Computed values

Compound & Case & Functional & Remark & Arrhenius activation energy E$_{a}$ with the adsorbed state as initial state, T = 250 °C [eV] & Common logarithm of the forward reaction rate coefficient (per second, from the adsorbed state) at 250 °C & Decadic logarithm of the reverse reaction rate constant, k in s⁻¹, at 250 °C & log10 of the forward rate per site in s⁻¹ at 250 °C, ignoring the reverse reaction \\
\hline
amorphous SiO$_{2}$ surface with an OH density of 4.1 nm⁻² & reaction O-H* + Mo(cht)(CO)3 → O-Mo(CO)3(cht·H)* (Mo(cht)(CO)3 = tricarbonyl(cycloheptatriene)molybdenum) at a full inhibitor layer of acetic acid (bound by AcOH + OH* → C2H3O2* + H2O; 3.4 per nm²), less one molecule per cell,, 1.45 nm² supercell, gas pressure 10 Pa & transition-state theory on optB88-vdW//r2SCAN+rVV10 & not checked against measurements; one patch of a glass that a learned potential made; the slab has a lower form; with estimated vibrations & 1.03 & 1.6 & 4.8 & -3.6 \\